[vdW-DF-cx] La3Pt2Ge2 (space group No. 71): DOS within ~0.2 eV of E_F = 0.811 states/eV per atom